At the r2SCAN level, MnRhAs in P-62m shows a mean Bader basin volume (Mn) of 11.3 Å³, a mean Bader basin volume (Rh) of 16.7 Å³ and a mean Bader basin volume (As) of 17.0 Å³.
At the r2SCAN level, orthorhombic Y6Zn2Ga in Immm, No. 71 shows an electrons per atom (filled shells, Y 4d) of 2.1, a band centre from the Fermi level (filled shells, Y 4d) of -1.22 eV, an electrons per atom (filled shells, Zn 3d) of 9.9, a band centre from the Fermi level (filled shells, Zn 3d) of -7.18 eV, an electrons per atom (filled shells, Ga 4s) of 1.3 and a band centre from the Fermi level (filled shells, Ga 4s) of -6.14 eV.
According to r²SCAN+U+rVV10, triclinic TlBa2MnCl8 in P-1, No. 2 has a hole mass (at 3° from [110]) of 0.63 m_e, a hole mass (at 8° from [1−10]) of 16 m_e and a hole mass (at 5° from the normal to the ab plane) of 49 m_e.
At the r²SCAN+U level, Na2InUBr8 in P2/m shows an electron mass (along b) of 0.48 m_e, an electron mass (at 2° from [101]) of 0.57 m_e and an electron mass (along [10−1]) of 1.6 m_e.